Simulation summary

According to rSCAN, Al3GaNPAs2 (space group Cm) (remark: doubtful: it includes the strain energy of another functional's geometry) has a ΔE_mix vs. I-42m Ga4NPAs2 and I-42m Al4NPAs2 of -2.240 meV atom⁻¹.